DFT results

Q: What does DFT (r2SCAN) give for N_O + H near the interface of amorphous HfO₂ on amorphous InGa₃Zn₂O₈ (2.3 Å into the amorphous InGa3Zn2O8 from interface 1) (remark: one site in one model; includes a wider rearrangement of the stack; its depth differs with its charge; the passivant doesn't stay bonded at the defect; not checked against measurements)?
A: The binding energy relative to interstitial H 4.9 Å into amorphous InGa₃Zn₂O₈, bound positive, Fermi level at the amorphous InGa₃Zn₂O₈ valence band edge is -0.55 eV and the H dissociation energy to interstitial H 4.9 Å into a-InGa₃Zn₂O₈, EF at mid-gap of a-InGa₃Zn₂O₈ is -0.46 eV.